Simulation summary

YGaAl2N4 in Pm was studied in r²SCAN, where its lattice constant a equals 5.269 Å, its lattice constant b equals 3.283 Å and its lattice constant c equals 5.747 Å.